{"formula": "silver metagermanate (Ag2GeO3)", "sg": "#9", "xc": "PBEsol", "remark": "doubtful", "direction-averaged optical dielectric constant": 5.547, "long-wavelength refractive index n∞ averaged over polarisation directions": 2.355}
{"formula": "AlKSi", "sg": "#194", "xc": "PBEsol", "remark": "doubtful", "direction-averaged optical dielectric constant": 14.49, "long-wavelength refractive index n∞ averaged over polarisation directions": 3.806}
{"formula": "PdK2Te2", "sg": "#71", "xc": "PBEsol", "remark": "doubtful", "direction-averaged optical dielectric constant": 8.046, "long-wavelength refractive index n∞ averaged over polarisation directions": 2.837}
{"formula": "MgSr5S6", "sg": "#12", "xc": "r2SCAN+D4", "direction-averaged optical dielectric constant": 4.428, "long-wavelength refractive index n∞ averaged over polarisation directions": 2.104}
{"formula": "WLu2Y4O12", "sg": "#2", "xc": "r²SCAN", "direction-averaged optical dielectric constant": 4.264, "long-wavelength refractive index n∞ averaged over polarisation directions": 2.065}
{"formula": "CaGeAs2O8", "sg": "#12", "xc": "r²SCAN", "direction-averaged optical dielectric constant": 3.203, "long-wavelength refractive index n∞ averaged over polarisation directions": 1.790}
{"formula": "Rb4OBrI", "sg": "#107", "xc": "r2SCAN+D3(BJ)-ATM", "remark": "doubtful", "direction-averaged optical dielectric constant": 2.694, "long-wavelength refractive index n∞ averaged over polarisation directions": 1.641}
{"formula": "Ga2Mg4AsPN8", "sg": "#6", "xc": "r²SCAN", "direction-averaged optical dielectric constant": 4.518, "long-wavelength refractive index n∞ averaged over polarisation directions": 2.126}
{"formula": "lutetium niobate (LuNbO4)", "sg": "#13", "xc": "SOGGA", "direction-averaged optical dielectric constant": 5.138, "long-wavelength refractive index n∞ averaged over polarisation directions": 2.267}
{"formula": "LiNbO3-type magnesium metatitanate", "sg": "#161", "case": "+2% uniaxial strain along [11-20], other dimensions held", "xc": "r2SCAN+D3(BJ)-ATM", "direction-averaged optical dielectric constant": 4.678, "long-wavelength refractive index n∞ averaged over polarisation directions": 2.163, "lab value": "unstrained MgTiO3 (geikielite (hexagonal), R-3): refractive index 2.19 (mean index)"}
{"formula": "La4N2O3", "sg": "#12", "xc": "r2SCAN+D3(BJ)-ATM", "direction-averaged optical dielectric constant": 5.252, "long-wavelength refractive index n∞ averaged over polarisation directions": 2.292}
{"formula": "GaCs2Cl5", "sg": "#107", "xc": "HLE16", "direction-averaged optical dielectric constant": 2.163, "long-wavelength refractive index n∞ averaged over polarisation directions": 1.471, "Δn (ne − no)": -0.032}
{"formula": "HgLiFrSe2", "sg": "#119", "xc": "r²SCAN", "remark": "doubtful", "direction-averaged optical dielectric constant": 5.849, "long-wavelength refractive index n∞ averaged over polarisation directions": 2.418}
{"formula": "vacancy-ordered double perovskite rubidium hexachloroplumbate", "case": "on the lattice of Rb2PoCl6", "xc": "PBEsol", "remark": "doubtful", "direction-averaged optical dielectric constant": 3.227, "long-wavelength refractive index n∞ averaged over polarisation directions": 1.796}
{"formula": "Ga3AlP4", "sg": "#38", "xc": "r2SCAN+D3(BJ)", "direction-averaged optical dielectric constant": 8.408, "long-wavelength refractive index n∞ averaged over polarisation directions": 2.900}
{"formula": "GaInP2", "sg": "#65", "xc": "r²SCAN", "direction-averaged optical dielectric constant": 8.979, "long-wavelength refractive index n∞ averaged over polarisation directions": 2.996}
{"formula": "Cd2SeTe", "sg": "#122", "xc": "r²SCAN", "remark": "doubtful", "direction-averaged optical dielectric constant": 7.118, "long-wavelength refractive index n∞ averaged over polarisation directions": 2.668}
{"formula": "Ga2SeTe2", "sg": "#44", "case": "+3% biaxial strain in the (001) plane, other dimensions held", "xc": "PBEsol", "remark": "doubtful", "direction-averaged optical dielectric constant": 9.850, "long-wavelength refractive index n∞ averaged over polarisation directions": 3.139}
{"formula": "Ca2Ga2Al2Se3S5", "sg": "P1", "xc": "r²SCAN", "direction-averaged optical dielectric constant": 4.923, "long-wavelength refractive index n∞ averaged over polarisation directions": 2.219}
{"formula": "In3ScSr2O8", "sg": "#8", "xc": "r2SCAN+D3(BJ)-ATM", "direction-averaged optical dielectric constant": 4.231, "long-wavelength refractive index n∞ averaged over polarisation directions": 2.057}
{"formula": "HZO (HfZrO4)", "sg": "#7", "xc": "r2SCAN+D3(BJ)", "direction-averaged optical dielectric constant": 4.698, "long-wavelength refractive index n∞ averaged over polarisation directions": 2.167}
{"formula": "SnGe3S8", "sg": "#1", "xc": "PBEsol", "direction-averaged optical dielectric constant": 6.995, "long-wavelength refractive index n∞ averaged over polarisation directions": 2.645}
{"formula": "CsRbLi2Mg2O4", "sg": "Cm", "xc": "r²SCAN", "direction-averaged optical dielectric constant": 3.078, "long-wavelength refractive index n∞ averaged over polarisation directions": 1.754}
{"formula": "TiLiNO", "sg": "#59", "xc": "PBEsol", "remark": "doubtful", "direction-averaged optical dielectric constant": 9.049, "long-wavelength refractive index n∞ averaged over polarisation directions": 3.008}